First-principles data

Crystal  Symmetry  Theory  Remark  Mean atomic volume [Å³/atom]
Ti2CuAl  Pmmm  EAM (force field)  doubtful: it relaxed to a cell whose proportions differ from the given one's by over 8%  16.1
Ta3Pd  Pm-3n  PBEsol  -  16.9